Relaxed structures from a DFT study of Ga on In's site at the P core of the 30° Shockley partial in InP (F-43m)

They can include metastable forms and reference structures, such as a clean host or a free molecule. Learned potentials proposed many of the starting structures, and made any amorphous part.

The defect in the dipole's cell (GaIn287P288), relaxed in r2SCAN:
576
Lattice="22.3452 -20.4671 0.9988 21.172 20.4671 -0.9253 0 0 16.707" pbc="T T T"
P 13.008 9.774 -0.399
In 27.546 7.248 -0.251
P 27.522 9.797 -0.253
In 15.433 10.618 -0.273
In 29.917 10.681 -0.341
P 15.465 13.187 -0.252
P 17.892 6.383 -0.224
P 25.148 6.382 -0.187
In 20.306 7.227 -0.187
P 20.288 9.785 -0.206
In 22.701 10.639 -0.201
P 22.714 13.194 -0.165
In 17.892 14.035 -0.173
In 25.125 14.058 -0.201
P 22.811 2.97 -0.1
In 17.948 3.825 -0.149
In 25.207 3.83 -0.126
P 17.961 16.598 -0.08
P 25.166 16.609 -0.117
In 20.394 17.465 -0.055
In 15.675 0.426 0.024
In 22.94 0.418 0.038
In 27.998 -2.999 0.245
P 13.273 -0.385 0.186
In 13.448 -2.942 0.266
P 30.526 -7.247 0.398
In 11.141 -6.39 0.433
P 11.094 -3.864 0.412
P 32.965 -3.761 0.376
In 32.944 -6.359 0.49
P 8.743 -7.252 0.618
In 6.401 -2.972 0.741
In 35.416 -3.024 0.809
P 6.567 -0.428 0.949
In 4.201 0.431 0.973
P 42.928 -0.442 1.124
P 35.717 -0.457 1.182
In 40.55 0.433 1.177
P 4.432 2.987 1.252
In 6.897 3.786 1.34
P 6.934 6.361 1.441
In 35.993 3.94 1.47
P 35.982 6.469 1.537
In 33.554 0.678 1.585
In 9.373 7.172 1.624
P 33.57 3.159 1.695
In 31.147 7.308 1.712
P 31.134 9.846 1.732
In 11.795 10.645 1.67
P 9.925 -0.491 1.811
P 11.894 2.769 1.771
P 14.232 6.344 1.771
P 28.763 6.41 1.836
P 16.651 9.773 1.825
In 26.315 10.65 1.841
In 14.261 3.77 1.86
In 28.793 3.863 1.88
P 21.524 6.379 1.908
In 16.651 7.205 1.853
In 23.93 7.234 1.898
P 23.909 9.788 1.885
In 19.071 10.625 1.88
P 19.098 13.187 1.915
P 26.318 13.2 1.877
In 21.518 14.047 1.932
P 19.177 2.977 1.957
P 26.421 2.971 1.969
In 21.584 3.823 1.975
P 21.582 16.605 2.024
In 24.005 17.479 1.994
P 16.894 -0.419 2.135
P 24.189 -0.442 2.124
P 31.39 -0.435 2.095
Ga 12.049 0.365 2.131
In 19.297 0.424 2.113
In 26.581 0.421 2.102
P 19.533 -17.476 2.287
In 21.954 -16.616 2.251
P 22.011 -14.057 2.335
In 24.435 -13.212 2.35
P 19.585 -7.228 2.345
In 21.996 -6.389 2.336
P 21.931 -3.834 2.259
In 17.058 -2.968 2.271
In 24.341 -2.995 2.276
In 17.223 -13.165 2.381
P 17.206 -10.619 2.41
P 24.45 -10.649 2.375
In 19.618 -9.78 2.368
In 26.876 -9.818 2.427
P 26.864 -7.25 2.391
In 14.729 -6.362 2.417
P 14.661 -3.813 2.352
P 29.251 -3.836 2.369
In 31.678 -2.998 2.426
In 12.362 -9.751 2.533
P 12.324 -7.203 2.546
In 29.287 -6.41 2.468
In 9.938 -2.901 2.513
P 31.73 -10.708 2.571
P 34.16 -7.235 2.608
In 7.548 -6.394 2.72
In 36.595 -6.422 2.825
P 7.575 -3.859 2.8
P 36.646 -3.846 2.909
In 39.098 -3.014 3.007
In 7.942 0.411 3.046
P 3.016 -0.429 3.081
In 0.625 0.432 3.149
P 39.292 -0.45 3.233
In 36.941 0.48 3.3
P 8.116 2.956 3.46
P 37.108 3.019 3.551
In 34.779 7.3 3.64
P 10.593 6.281 3.735
In 10.589 3.68 3.755
In 32.324 3.958 3.802
P 32.363 6.482 3.792
In 12.999 7.192 3.838
P 13.008 9.774 3.778
In 29.923 10.681 3.831
In 27.543 7.256 3.926
P 27.524 9.804 3.922
In 15.43 10.625 3.901
P 15.458 13.197 3.924
P 15.529 2.969 3.977
P 29.99 3.007 3.984
In 17.943 3.815 4.032
In 25.202 3.833 4.047
P 17.887 6.374 3.954
P 25.148 6.385 3.985
In 20.302 7.223 3.99
P 20.288 9.781 3.97
In 22.701 10.638 3.977
P 22.718 13.195 4.013
In 17.888 14.038 4.001
In 25.131 14.06 3.979
P 22.81 2.97 4.069
P 17.948 16.602 4.094
P 25.185 16.616 4.068
In 20.381 17.466 4.117
P 27.784 -0.454 4.216
P 13.158 -0.377 4.205
P 20.562 -0.435 4.186
In 15.607 0.416 4.194
In 22.954 0.418 4.188
In 30.137 0.472 4.157
P 23.142 -17.475 4.335
In 25.577 -16.627 4.342
P 18.3 -3.831 4.348
In 20.701 -2.986 4.332
In 18.359 -16.6 4.385
P 25.636 -14.064 4.44
In 20.814 -13.198 4.427
P 23.214 -7.241 4.432
In 18.366 -6.382 4.428
P 25.575 -3.847 4.383
In 27.991 -3.01 4.433
In 13.436 -2.928 4.421
P 18.396 -14.046 4.462
In 28.068 -13.234 4.515
P 28.091 -10.663 4.529
P 20.819 -10.641 4.455
In 15.996 -9.776 4.504
In 23.237 -9.8 4.459
P 15.962 -7.23 4.482
In 25.633 -6.409 4.468
P 13.59 -10.631 4.584
In 30.52 -9.829 4.639
P 30.524 -7.246 4.58
In 11.115 -6.331 4.647
P 32.966 -3.772 4.576
In 32.945 -6.37 4.675
P 11.045 -3.765 4.668
P 8.736 -7.246 4.798
In 6.433 -2.992 4.923
In 35.415 -3.012 4.998
P 6.675 -0.437 5.12
In 4.265 0.428 5.17
P 42.882 -0.438 5.274
In 40.496 0.437 5.341
P 35.683 -0.441 5.364
P 4.438 2.986 5.435
In 6.883 3.821 5.526
P 6.93 6.384 5.619
In 35.982 3.935 5.669
P 35.975 6.465 5.72
In 9.374 7.173 5.795
In 11.795 10.646 5.848
In 33.526 0.679 5.883
P 11.837 2.887 5.943
P 33.556 3.162 5.89
In 31.138 7.304 5.893
P 31.133 9.839 5.903
In 14.267 3.781 6.038
P 14.23 6.353 5.952
P 28.754 6.408 6.01
In 16.653 7.209 6.03
P 16.65 9.776 5.997
In 26.31 10.635 6.021
P 19.191 2.975 6.13
P 26.405 2.968 6.142
In 28.775 3.864 6.075
P 21.527 6.376 6.083
In 23.933 7.228 6.075
P 23.904 9.78 6.062
In 19.071 10.625 6.055
P 19.096 13.187 6.086
P 26.302 13.182 6.061
In 21.514 14.046 6.106
P 16.954 -0.432 6.239
In 21.596 3.822 6.152
P 21.572 16.605 6.191
In 23.991 17.48 6.168
P 24.155 -0.45 6.292
P 31.356 -0.449 6.281
In 19.345 0.423 6.253
In 26.537 0.417 6.277
In 21.943 -16.616 6.428
P 21.923 -3.838 6.433
In 17.087 -2.981 6.428
P 19.518 -17.475 6.467
P 22.004 -14.057 6.512
In 24.429 -13.211 6.527
In 19.614 -9.783 6.544
P 19.58 -7.231 6.52
In 21.991 -6.393 6.513
P 14.695 -3.834 6.475
In 24.332 -3.002 6.452
In 12.09 0.376 6.473
In 17.217 -13.169 6.563
P 17.202 -10.623 6.587
P 24.445 -10.65 6.553
In 26.872 -9.82 6.611
P 26.859 -7.253 6.572
In 14.749 -6.385 6.57
P 29.24 -3.84 6.554
In 31.669 -3.008 6.626
P 31.731 -10.707 6.745
In 12.378 -9.813 6.681
P 12.362 -7.276 6.665
In 29.281 -6.414 6.652
P 34.16 -7.237 6.79
In 7.533 -6.435 6.91
In 9.929 -3.095 6.898
In 36.59 -6.408 7.005
P 7.526 -3.898 7.016
P 36.633 -3.833 7.101
In 39.085 -3.006 7.184
P 2.987 -0.426 7.225
In 0.599 0.434 7.286
In 7.662 0.422 7.338
P 39.261 -0.443 7.406
In 36.893 0.468 7.538
P 8.089 2.951 7.632
P 9.94 -0.634 7.75
P 37.092 3.016 7.745
In 34.769 7.29 7.833
P 10.577 6.304 7.922
In 10.566 3.714 7.975
In 32.316 3.956 8.011
P 32.349 6.485 7.966
In 12.994 7.197 8.02
P 13.006 9.777 7.957
In 29.914 10.652 8.01
P 15.559 2.972 8.146
P 17.897 6.386 8.129
In 27.543 7.237 8.113
P 20.287 9.784 8.147
P 27.517 9.784 8.101
In 15.43 10.624 8.075
P 15.46 13.194 8.093
P 29.977 3 8.155
In 17.965 3.831 8.202
In 25.209 3.824 8.236
P 25.146 6.376 8.165
In 20.312 7.227 8.166
In 22.7 10.634 8.155
P 22.704 13.189 8.191
In 17.888 14.037 8.174
In 25.114 14.047 8.162
P 25.138 16.597 8.248
In 30.087 0.46 8.328
P 22.814 2.966 8.251
P 17.95 16.599 8.259
In 20.378 17.468 8.288
P 13.514 -0.484 8.42
P 27.731 -0.457 8.376
P 20.554 -0.432 8.368
In 15.851 0.431 8.355
In 22.95 0.413 8.374
P 23.134 -17.476 8.508
In 25.569 -16.624 8.523
P 18.302 -3.831 8.525
In 20.702 -2.984 8.51
In 18.337 -16.602 8.568
P 25.633 -14.063 8.615
P 18.389 -14.046 8.643
In 20.806 -13.198 8.606
P 20.813 -10.641 8.633
In 23.231 -9.802 8.638
P 23.205 -7.243 8.611
In 18.365 -6.384 8.607
In 25.624 -6.412 8.648
P 25.56 -3.852 8.561
In 13.545 -3.036 8.604
In 27.973 -3.005 8.615
In 28.069 -13.241 8.708
P 28.09 -10.67 8.712
In 15.99 -9.78 8.683
P 15.96 -7.231 8.659
P 13.586 -10.638 8.768
In 30.519 -9.832 8.817
P 30.525 -7.249 8.758
In 11.182 -6.562 8.807
P 11.228 -4.056 8.82
P 32.974 -3.768 8.76
In 32.944 -6.359 8.855
P 8.742 -7.281 8.976
In 6.365 -2.99 9.124
In 35.416 -2.935 9.191
P 6.434 -0.445 9.37
P 42.897 -0.437 9.432
In 4.094 0.446 9.381
In 40.517 0.434 9.488
P 35.586 -0.385 9.572
P 4.413 2.991 9.621
In 6.883 3.781 9.731
P 6.929 6.354 9.809
In 35.924 3.907 9.865
P 35.971 6.449 9.906
P 9.996 -0.656 10.004
In 9.364 7.179 9.989
In 11.793 10.65 10.027
P 11.899 2.903 10.095
P 33.519 3.132 10.052
P 14.247 6.374 10.124
In 31.135 7.305 10.072
P 31.133 9.837 10.085
In 14.303 3.81 10.207
P 28.759 6.389 10.194
In 16.666 7.222 10.206
P 16.653 9.785 10.173
P 23.91 9.784 10.24
In 19.073 10.63 10.233
In 26.316 10.642 10.198
P 26.316 13.191 10.233
P 19.197 2.98 10.309
P 26.42 2.966 10.33
In 21.6 3.827 10.33
In 28.807 3.838 10.277
P 21.532 6.381 10.261
In 23.939 7.231 10.255
P 19.089 13.189 10.264
In 21.506 14.045 10.286
P 31.255 -0.463 10.387
P 21.551 16.601 10.372
In 23.966 17.472 10.354
P 17 -0.429 10.481
P 24.156 -0.447 10.483
In 12.272 0.378 10.47
In 19.38 0.43 10.466
In 26.545 0.413 10.467
P 19.516 -17.478 10.637
In 21.935 -16.614 10.603
P 21.917 -3.835 10.615
In 17.114 -2.981 10.621
In 24.326 -2.999 10.633
P 22.002 -14.057 10.687
In 17.204 -13.171 10.744
In 24.426 -13.214 10.706
P 24.442 -10.653 10.73
In 19.608 -9.783 10.724
P 26.851 -7.262 10.75
P 19.575 -7.229 10.702
In 21.986 -6.391 10.692
P 14.734 -3.856 10.705
P 29.222 -3.857 10.728
In 33.494 0.666 10.685
P 17.196 -10.621 10.77
In 26.868 -9.826 10.792
In 14.764 -6.403 10.766
In 29.272 -6.422 10.828
In 9.996 -3.114 10.839
In 31.634 -2.975 10.774
P 31.727 -10.704 10.927
In 12.388 -9.842 10.89
P 12.388 -7.316 10.899
P 34.162 -7.234 10.967
In 7.549 -6.412 11.082
In 36.595 -6.411 11.173
P 7.572 -3.872 11.162
P 36.655 -3.843 11.255
In 39.105 -3.011 11.358
P 2.901 -0.438 11.439
In 7.894 0.323 11.41
In 0.539 0.44 11.488
P 39.35 -0.458 11.571
In 36.97 0.385 11.651
P 8.162 2.882 11.796
P 37.095 2.964 11.906
In 34.776 7.294 12.013
In 10.614 3.695 12.146
P 10.591 6.291 12.092
P 13.008 9.778 12.132
In 32.375 4.001 12.174
P 32.349 6.522 12.155
In 13 7.198 12.195
In 29.922 10.67 12.187
P 15.552 2.976 12.323
P 30.04 2.97 12.341
P 17.897 6.385 12.306
P 25.152 6.38 12.344
In 20.311 7.228 12.344
In 27.55 7.246 12.285
P 20.289 9.786 12.323
P 27.525 9.794 12.278
In 15.431 10.625 12.253
In 22.702 10.638 12.331
P 15.458 13.194 12.269
In 25.123 14.057 12.332
P 22.816 2.97 12.432
In 17.96 3.827 12.38
In 25.211 3.826 12.412
P 22.712 13.193 12.365
In 17.885 14.036 12.357
P 17.946 16.596 12.449
P 25.166 16.606 12.41
In 15.751 0.425 12.537
In 30.118 0.395 12.518
In 20.373 17.465 12.476
P 27.738 -0.458 12.581
P 13.379 -0.442 12.625
P 20.567 -0.429 12.579
In 22.961 0.419 12.57
P 23.124 -17.472 12.685
In 18.319 -16.614 12.736
In 25.56 -16.619 12.711
P 25.557 -3.852 12.74
P 18.308 -3.826 12.727
In 20.707 -2.981 12.7
P 18.389 -14.055 12.817
P 25.631 -14.059 12.796
In 20.803 -13.201 12.782
P 20.81 -10.643 12.811
In 23.228 -9.802 12.815
P 23.203 -7.243 12.789
In 18.369 -6.378 12.794
In 25.622 -6.412 12.824
In 13.499 -2.993 12.771
In 27.97 -3.007 12.788
In 28.072 -13.249 12.892
P 28.094 -10.675 12.889
In 15.997 -9.77 12.872
P 15.965 -7.223 12.865
P 30.531 -7.245 12.933
P 32.984 -3.743 12.91
P 13.6 -10.639 12.973
In 30.521 -9.829 13
In 11.16 -6.434 12.965
In 32.946 -6.338 13.024
P 11.141 -3.906 12.953
P 8.749 -7.26 13.15
In 6.401 -2.959 13.279
In 35.453 -2.987 13.353
P 6.542 -0.423 13.471
In 4.176 0.422 13.501
In 33.593 0.659 13.493
P 42.883 -0.442 13.647
In 40.509 0.432 13.696
P 35.835 -0.475 13.786
P 4.434 2.977 13.783
In 6.918 3.73 13.888
In 35.961 3.919 14.007
P 6.942 6.32 13.974
P 35.985 6.458 14.083
P 9.803 -0.582 14.165
P 33.577 3.108 14.226
In 9.374 7.153 14.165
In 11.791 10.645 14.202
P 11.893 2.897 14.286
P 14.246 6.37 14.3
In 31.138 7.32 14.257
P 31.133 9.853 14.269
In 14.287 3.802 14.387
In 28.813 3.844 14.402
P 21.529 6.38 14.439
P 28.763 6.398 14.368
In 16.663 7.221 14.381
In 23.935 7.232 14.429
P 16.655 9.785 14.35
P 23.909 9.785 14.416
In 19.075 10.63 14.41
In 26.315 10.644 14.372
P 19.096 13.19 14.442
P 26.315 13.191 14.407
P 19.188 2.98 14.488
P 26.427 2.971 14.505
In 21.592 3.824 14.507
In 21.515 14.048 14.46
P 21.572 16.605 14.547
In 23.992 17.479 14.517
P 31.491 -0.38 14.598
In 19.329 0.428 14.647
P 16.932 -0.419 14.664
P 24.166 -0.443 14.678
In 12.057 0.343 14.709
In 26.554 0.419 14.658
P 19.515 -17.477 14.809
In 21.933 -16.613 14.78
P 21.923 -3.833 14.802
In 17.078 -2.969 14.801
In 24.333 -2.996 14.814
P 22.004 -14.054 14.864
In 17.217 -13.167 14.917
In 24.427 -13.207 14.883
P 24.447 -10.645 14.905
In 19.614 -9.779 14.904
P 19.579 -7.226 14.887
P 26.865 -7.248 14.922
In 14.742 -6.359 14.949
In 21.991 -6.389 14.873
P 14.683 -3.807 14.892
P 29.257 -3.829 14.893
In 31.671 -2.922 14.929
P 17.204 -10.619 14.953
In 26.874 -9.815 14.962
In 29.288 -6.4 14.997
In 9.931 -2.943 15.033
P 31.73 -10.722 15.104
In 12.376 -9.788 15.059
P 12.357 -7.252 15.057
P 34.16 -7.236 15.136
In 7.545 -6.403 15.253
P 7.557 -3.872 15.335
In 36.597 -6.432 15.358
P 36.659 -3.866 15.445
In 39.102 -3.01 15.546
P 2.968 -0.43 15.592
In 7.972 0.319 15.644
In 0.592 0.436 15.663
P 39.348 -0.456 15.794
In 36.996 0.464 15.847
P 8.148 2.895 16.001
P 37.12 3.01 16.078
In 34.773 7.317 16.174
In 10.607 3.667 16.338
In 32.358 3.949 16.288
P 10.595 6.273 16.282
P 32.364 6.482 16.323
In 12.998 7.192 16.371
P 15.541 2.977 16.503
P 30.015 3.008 16.511
In 30.187 0.464 16.627
P 27.816 -0.443 16.743
P 20.541 -0.428 16.752
P 23.136 -17.473 16.856
In 18.357 -16.601 16.916
In 25.575 -16.625 16.869
P 18.288 -3.821 16.9
P 25.581 -3.841 16.914
In 20.692 -2.98 16.876
P 25.636 -14.063 16.966
P 18.402 -14.046 16.993
In 28.077 -13.251 17.043
In 20.816 -13.196 16.96
P 20.822 -10.639 16.987
In 15.989 -9.762 17.042
In 23.239 -9.796 16.991
P 15.95 -7.213 17.035
P 23.218 -7.238 16.964
In 18.358 -6.373 16.97
In 25.636 -6.403 16.997
P 28.094 -10.676 17.056
P 13.58 -10.607 17.146
In 30.52 -9.832 17.168
